Simulation summary

4H-carborundum, carbon-site sodium (Na_C), 4H polytype, hexagonal (h) C site, charge +3, Na relaxed off the site, like an interstitial beside a vacancy by PBEsol (remark: from a small supercell, whose images affect the defect strongly) => d(Na–Si) for the nearest Si atom among the neighbours of Na and of its original site 2.28 Å, interatomic distance from Na to each of its 2 nearest C among the neighbours of Na and of its original site 2.34 Å, Na–Si distance for the 2nd to 3rd nearest Si atoms among the neighbors of Na and of its initial site 2.39 Å, d(Na–C) for the 3rd–4th closest C atoms among the neighbours of Na and of its original site 2.47 Å, interatomic distance between Na and the 4th nearest of the silicon atoms neighboring it or its starting position 3.04 Å